DFT results

DFT (r2SCAN) run on Ti2MnSi3 (P63/mmc) finished: formation enthalpy = -0.56 eV per atom
DFT (r2SCAN) run on CsNa(BF4)2 (R-3) finished: formation enthalpy = -3.21 eV per atom
DFT (r2SCAN) run on ScRuGa (Imma) finished: formation enthalpy = -0.63 eV per atom
DFT (r2SCAN) run on Ta5VMo4 (P4/mmm) finished: formation enthalpy = -0.16 eV per atom
DFT (r2SCAN) run on YRuH5 (Immm) finished: formation enthalpy = -0.43 eV per atom
DFT (r2SCAN) run on Pt4Cu5Al (P-1) finished: formation enthalpy = -0.38 eV per atom
DFT (r2SCAN) run on ScAg2Ga (P63/mmc) finished: formation enthalpy = -0.25 eV per atom
DFT (r2SCAN) run on Cs3Rb4AgF8 (C2/m) finished: formation enthalpy = -2.61 eV per atom
DFT (r2SCAN) run on LaAuPb (P63/mmc) finished: formation enthalpy = -0.78 eV per atom
DFT (r2SCAN) run on Ba3Au2Zn4 (C2/m) finished: formation enthalpy = -0.46 eV per atom
DFT (r2SCAN) run on Ni9Ge2As (P4/mmm) finished: formation enthalpy = -0.21 eV per atom
DFT (r2SCAN) run on YSc5Ni6 (Cmmm) finished: formation enthalpy = -0.43 eV per atom
DFT (r2SCAN) run on NiPdAl2 (P4/mmm) finished: formation enthalpy = -0.77 eV per atom
DFT (r2SCAN) run on Cu2Zn(SO3)2·2H2O (P21/c) finished: formation enthalpy = -1.09 eV per atom
DFT (r2SCAN) run on TiTaZn2 (P4mm) finished: formation enthalpy = -0.11 eV per atom
r²SCAN+rVV10 run on Eu(NO3)3 (P21/c) finished: formation enthalpy = -0.96 eV per atom
DFT (r2SCAN) run on Ba2AsF7 (C2/c) finished: formation enthalpy = -3.37 eV per atom
DFT (r2SCAN) run on Cr4As3 (Cm) finished: formation enthalpy = -0.31 eV per atom
r²SCAN+U+rVV10 run on RbCdFeBr5 (C2/c) finished: formation enthalpy = -1.17 eV per atom
r²SCAN+U+rVV10 run on CsMnInBr4 (P21/m) finished: formation enthalpy = -1.33 eV per atom
r²SCAN+U+rVV10 run on (VO)2F4·3H2O (C2/c) finished: formation enthalpy = -1.94 eV per atom
r²SCAN+rVV10 run on C11H9CuN2O6P (P-1) finished: formation enthalpy = -0.53 eV per atom
r²SCAN+rVV10 run on Tl3ScNp2Te6 (C2/m) finished: formation enthalpy = -1.03 eV per atom
r²SCAN+rVV10 run on BaAu2Bi2 (I4/mmm) finished: formation enthalpy = -0.54 eV per atom
DFT (r2SCAN) run on Cu4Au11Zn9 (Cmmm) finished: formation enthalpy = -0.16 eV per atom
DFT (r2SCAN) run on HfZnAl (P63/mmc) finished: formation enthalpy = -0.41 eV per atom
DFT (r2SCAN) run on La2Pt4BiSb3 (P-4m2) finished: formation enthalpy = -0.91 eV per atom
r²SCAN+rVV10 run on C4H2O4N2 (P21/c) finished: formation enthalpy = -0.68 eV per atom
r²SCAN+rVV10 run on C13H11ClO3S (P-1) finished: formation enthalpy = -0.20 eV per atom
r²SCAN+rVV10 run on C10H16B2N2O2 (C2/c) finished: formation enthalpy = -0.29 eV per atom
DFT (r2SCAN) run on FeRhPd2Pt2 (Pmc21) finished: formation enthalpy = -0.18 eV per atom
DFT (r2SCAN) run on La2RuPdC (P4/mmm) finished: formation enthalpy = -0.44 eV per atom